First-principles data

Within ωB97M-V//ωB97X-D3(BJ), the gas-phase dissociation B(vinyl)⁻ → B + C2H3⁻ (remark: not checked against measurements) is found to have a dissociation energy at 0 K of 4.26 eV.

the gas-phase dissociation ZrF(NMe2)⁺ → Zr(NMe2) + F⁺ was studied in ωB97M-V//ωB97X-D3(BJ) (remark: not checked against measurements; a ground state's spin is unsure), where its dissociation energy at 0 K equals 18.03 eV.

the gas-phase unimolecular decomposition of the WSCl₄ cation to WSCl₃ + Cl⁺ was studied in ωB97M-V//ωB97X-D3(BJ) (remark: not checked against measurements), where its dissociation energy at 0 K equals 5.75 eV.

the gas-phase H-loss channel [IrO₂H]⁺ → [IrO₂]⁺ + H was studied in ωB97M-V//ωB97X-D3(BJ) (remark: not checked against measurements), where its dissociation energy at 0 K equals 3.09 eV.

Within ωB97M-V//ωB97X-D3(BJ), the gas-phase dissociation SOBr2⁻ → SOBr + Br⁻ (remark: not checked against measurements) is found to have a dissociation energy at 0 K of 0.95 eV.

Within ωB97M-V//ωB97X-D3(BJ), the gas-phase dissociation Sn(tBu)(NMe2)2⁺ → Sn(NMe2)2 + tBu⁺ (remark: not checked against measurements) is found to have a dissociation energy at 0 K of 1.25 eV.

the gas-phase dissociation W(OH)2⁺ → W(OH) + OH⁺ was studied in ωB97M-V//ωB97X-D3(BJ) (remark: not checked against measurements; a ground state's spin is unsure), where its dissociation energy at 0 K equals 11.19 eV.

Within ωB97M-V//ωB97X-D3(BJ), the gas-phase H-loss channel [SiHClBr₂]⁺ → [SiClBr₂]⁺ + H (remark: not checked against measurements) is found to have a dissociation energy at 0 K of 1.03 eV.